Simulation summary

When the decomposition of surface-bound CH2C(CH)CH2 to surface-bound CH2C(C)CH2 and hydrogen adatom on Mo(111) is calculated with RPBE//rev-vdW-DF2, the activation energy from the adsorbed reactant is 0.47 eV.